{"compound": "normal-density SiO2 continuous random network generated by bond switching", "system": "one HCl molecule", "method": "transition-state theory on rev-vdW-DF2 on r²SCAN+rVV10 geometries", "remark": "not checked against measurements; the glass is a bond-switching model; uncertain by an order of magnitude or more; a real film may be far more permeable; in some cells the gas only turns or shifts at the saddle, or the top is approximate, as no saddle converged", "log10 P (P in mol m⁻¹ s⁻¹ Pa⁻¹, dilute gas, 200 °C, median of 5 cells)": -27.8, "log10 P (P in mol m⁻¹ s⁻¹ Pa⁻¹, dilute gas, 400 °C, median of 5 cells)": -24.1, "log10 P (P in mol m⁻¹ s⁻¹ Pa⁻¹, dilute gas, 900 °C, median of 5 cells)": -20.3}
{"compound": "glassy MgSiO3", "system": "one H2O molecule, at one cell's bottleneck, in a ring of 2 Mg, 5 Si and 7 O atoms, centred 1.65 Å from the nearest atom of the undisturbed glass, closest contact H to O 1.65 Å", "method": "transition-state theory on r²SCAN+rVV10", "remark": "not checked against measurements; a learned potential made the glass; for the intact gas, which may also react with the glass; a lower path may be missing; uncertain by an order of magnitude or more; a real film may be far more permeable", "log10 permeability coefficient (mol m⁻¹ s⁻¹ Pa⁻¹) for that cell at 200 °C, dilute gas": -22.7, "log10 permeability coefficient (mol m⁻¹ s⁻¹ Pa⁻¹) for that cell at 400 °C, dilute gas": -20.7, "log10 permeability coefficient (mol m⁻¹ s⁻¹ Pa⁻¹) for that cell at 900 °C, dilute gas": -18.7}
{"compound": "glassy GeO2", "system": "one triplet O2 molecule, at one cell's bottleneck, in a ring of 8 Ge and 8 O atoms, centred 1.44 Å from the nearest atom of the undisturbed glass, closest contact O to O 2.57 Å", "method": "transition-state theory on r²SCAN+rVV10", "remark": "not checked against measurements; a learned potential made the glass; bonds of the glass change; the search can miss sites where the gas takes an electron or reacts; the barrier is only a lower bound for its path; uncertain by an order of magnitude or more; a real film may be far more permeable", "log10 permeability coefficient (mol m⁻¹ s⁻¹ Pa⁻¹) for that cell at 25 °C, dilute gas": -33.1, "log10 permeability coefficient (mol m⁻¹ s⁻¹ Pa⁻¹) for that cell at 200 °C, dilute gas": -26.5, "log10 permeability coefficient (mol m⁻¹ s⁻¹ Pa⁻¹) for that cell at 400 °C, dilute gas": -23.0}
{"compound": "glassy Y2Si2O7", "system": "one H2O molecule, at one cell's bottleneck, in a ring of 4 Y, 3 Si and 7 O atoms, centred 1.3 Å from the nearest atom of the undisturbed glass, closest contact H to O 1.39 Å", "method": "transition-state theory on r²SCAN+rVV10", "remark": "not checked against measurements; a learned potential made the glass; bonds of the glass change; for the intact gas, which may also react with the glass; one of the path's saddles is unconfirmed, so the barrier may be too low; a lower path may be missing; the top is approximate, as no saddle converged; uncertain by an order of magnitude or more; a real film may be far more permeable", "log10 permeability coefficient (mol m⁻¹ s⁻¹ Pa⁻¹) for that cell at 200 °C, dilute gas": -26.4, "log10 permeability coefficient (mol m⁻¹ s⁻¹ Pa⁻¹) for that cell at 400 °C, dilute gas": -23.3, "log10 permeability coefficient (mol m⁻¹ s⁻¹ Pa⁻¹) for that cell at 900 °C, dilute gas": -20.1}
{"compound": "glassy GeSe2", "system": "one CO2 molecule", "method": "transition-state theory on r²SCAN+rVV10", "remark": "not checked against measurements; a learned potential made the glass; may hold only below about 10^5 Pa; uncertain by an order of magnitude or more; a real film may be far more permeable; in some cells counted from a lower form of the glass, or the top is approximate, as no saddle converged", "log10 P (P in mol m⁻¹ s⁻¹ Pa⁻¹, dilute gas, 25 °C, median of 5 cells)": -23.0}
{"compound": "glassy ZrSiO4", "system": "one triplet O2 molecule", "method": "transition-state theory on rev-vdW-DF2 on r²SCAN+rVV10 geometries", "remark": "not checked against measurements; a learned potential made the glass; the search can miss sites where the gas takes an electron or reacts; uncertain by an order of magnitude or more; a real film may be far more permeable; in some cells a lower path may be missing", "log10 P (P in mol m⁻¹ s⁻¹ Pa⁻¹, dilute gas, 25 °C, median of 5 cells)": -52.1, "log10 P (P in mol m⁻¹ s⁻¹ Pa⁻¹, dilute gas, 200 °C, median of 5 cells)": -38.7, "log10 P (P in mol m⁻¹ s⁻¹ Pa⁻¹, dilute gas, 400 °C, median of 5 cells)": -31.9, "log10 P (P in mol m⁻¹ s⁻¹ Pa⁻¹, dilute gas, 900 °C, median of 5 cells)": -24.8}